Computed values

Zr$_{2}$SnS$_{4}$Te$_{2}$ (No. 8) was studied in DFT-LDA, where its DOS near E$_{F}$ (about ±0.2 eV) equals 0.227 states/eV per atom.
Within GGA-PBEsol, Al4Ru2CoCu (Amm2) (on the lattice of Ti4Ru2CoCu) is found to have a DOS near E$_{F}$ (about ±0.2 eV) of 0.327 states/eV per atom, a degree of spin polarisation around E$_{F}$ of 6.03 % and a largest on-site spin moment of 0.237 μB.